Simulation summary

compound & symmetry & system & method & remark & substitution energy [eV] \\
\hline
PtYMg$_5$ & Cmcm & point defect Cd$_{\mathrm{Mg}}$ (10-fold site), substituted fraction x = 1/30 & mBEEF & doubtful: it includes the strain energy of another functional's geometry & -0.46 \\